Calculated properties

compound; symmetry; system; method; remark; maximum atomic displacement in the host lattice [angstrom]
GeN8Si2Sn3; R3m, No. 160; neutral Si_{N} defect (next to 1 Ge), simulation box of 28 atoms; r2SCAN; -; 0.574
MoP3TaW; Pmm2, No. 25; neutral Ta_{i} defect, simulation box of 48 atoms; r2SCAN; -; 2.162
BiOSc2; P4/nmm, No. 129; neutral O_{i} defect, simulation box of 32 atoms; r2SCAN; -; 0.436
HfTi3Al2C2; P3m1; neutral C interstitial, 32-atom cell; r2SCAN; -; 0.121
C9Ge5Si2; Pm, No. 6; neutral Ge_{i} defect, simulation box of 32 atoms; PBEsol; -; 2.940
AlC4Ti8; C2/m, No. 12; neutral H_{i} defect, simulation box of 26 atoms; r2SCAN; -; 0.111
Mg2HfIn; P4/mmm; neutral In interstitial, 32-atom cell; r2SCAN; -; 2.294
As2AuCs3K2; R-3m, No. 166; neutral Ar_{i} defect, simulation box of 32 atoms; HSE06; -; 1.042
Ac2BrH2P; P-3m1, No. 164; neutral O_{i} defect, simulation box of 24 atoms; r2SCAN; -; 1.152
Co5Ni2Al7; P-1; neutral Ni vacancy, 28-atom cell; r2SCAN; doubtful; 0.095
Co3Fe2Ge; P-3m1, No. 164; neutral Co_{Fe} defect, simulation box of 36 atoms; r2SCAN; -; 0.067
Nb5B2As; Fmmm; neutral B vacancy, 32-atom cell; r2SCAN; -; 0.110
AlGd3O6; Cmc21, No. 36; neutral Cu_{i} defect, simulation box of 40 atoms; PBEsol; -; 0.254
F6SrVZn; P312, No. 149; neutral v_{F} defect, simulation box of 27 atoms; r2SCAN; -; 1.001
Nb4AlGeC2; P-6m2; neutral Ar interstitial, 32-atom cell; r2SCAN; -; 1.323
FeAs2O; Pmc21; neutral O interstitial, 32-atom cell; r²SCAN+rVV10; -; 1.303
La3STe2; P-3m1, No. 164; neutral La_{i} defect, simulation box of 24 atoms; r2SCAN; -; 0.393
Zr7TiN8; P4/mmm; neutral H interstitial, 32-atom cell; r2SCAN; -; 0.149
Ge7Se7SnTe; Pmm2, No. 25; neutral V_{Ge} defect (site 1 of 5), simulation box of 32 atoms; r2SCAN; doubtful: the cells may differ in a second way, such as a distortion that only some of them made, so their differences needn't come from the stated change; 0.617
CdCl2FK; P21/m, No. 11; neutral H_{i} defect, simulation box of 30 atoms; r2SCAN; -; 2.100
La2Ir4Sn3Sb; P-4m2; neutral O interstitial, 30-atom cell; r2SCAN; -; 0.305
CaPd2Sc2; P4/mbm, No. 127; neutral Pd_{i} defect, simulation box of 30 atoms; r2SCAN; -; 0.783
GePdPt; P63mc, No. 186; neutral Pt_{i} defect, simulation box of 36 atoms; r2SCAN; -; 0.451
P2ScTi2Zr; I4mm, No. 107; neutral Ti_{i} defect, simulation box of 30 atoms; r2SCAN; -; 0.407
InSSc3; Pm-3m, No. 221; neutral H_{i} defect, simulation box of 40 atoms; r2SCAN; -; 0.206
CoLa6Zn2; P-62m, No. 189; neutral Co_{i} defect, simulation box of 27 atoms; r2SCAN; -; 0.739
orthorhombic CsPbCl3; Pnma; neutral Kr interstitial, 40-atom cell; r2SCAN; -; 1.064
Al3N2As; P3m1; neutral Al interstitial, 48-atom cell; r2SCAN; -; 2.212
Cu6La2P3; P31m, No. 157; neutral La_{i} defect, simulation box of 33 atoms; r2SCAN; -; 0.921
Cd8Se7Te; Pm, No. 6; neutral Se_{i} defect, simulation box of 32 atoms; HSE06; -; 1.091
CuMgPd2; P4/mmm, No. 123; neutral B_{i} defect, simulation box of 32 atoms; r2SCAN; -; 0.316
K4MnBr6; R-3c; neutral Mn-on-Br antisite, 44-atom cell; HSE06; -; 0.315